At the r2SCAN level, the Sc$_{2}$MnRh$_{3}$ (0 1 0) surface (space group Cmmm) (13.1 Å film) shows an electronic DOS in a window of about ±0.2 eV centered on the Fermi energy of 0.432 states/eV per atom, a spin polarization near E$_{F}$ of 2.16 % and a max. atomic spin moment m$_{s}$ of 3.905 μB.